We ran r2SCAN+rVV10 on RbInBr3 in P-3 and found that its incompressibility is 15 GPa.
We ran r2SCAN on IrRuCoTa in Pmmm and found that its calculated band gap with SOC is 0.00 eV.
When YCu5Au7 in Imm2 is calculated with r2SCAN, the average Y Bader charge is 1.93 e, the average Cu Bader charge is 0.24 e and the average Au Bader charge is -0.44 e.
We ran r2SCAN on ZrCaTeO6 in P-31c and found that its K/G is 2.02, its longitudinal elastic wave velocity (v_l) is 5.99 km/s, its speed of sound (transverse waves) is 3.27 km/s, its v_m is 3.65 km/s, its Debye characteristic temperature is 455 K and its minimum lattice thermal conductivity is 1.2 W m-1 K-1.
When AlNi4Mg3 in P4/mmm is calculated with r2SCAN, the unscreened free-carrier plasma energy ħω_p is 5.18 eV, the smallest principal value of unscreened ħω_p is 5.07 eV, the energy of the lowest plasmon mode is 14.91 eV, the negative of the ratio of the real to the imaginary part of the permittivity at 633 nm is 0.48, the solar absorptivity of the opaque material is 36 % and the luminous transmittance of a 10 nm thick film is 37 %.
When Na2LiNiCl6 in P1 is calculated with r2SCAN+U, the splitting between the top valence band and the next same-spin band is 0.14 eV and the splitting between the highest spin-up and highest spin-down valence states is 0.21 eV.
We ran r2SCAN on FeGdNaH6 in F-43m and found that its fully spin-polarised energy range at the top of the valence band is 0.06 eV and its E_CBM(opposite spin) − E_CBM is 0.07 eV.
We ran r2SCAN+rVV10 on SnLaOSe2 in P4/nmm and found that its calculated band gap with SOC is 0.00 eV.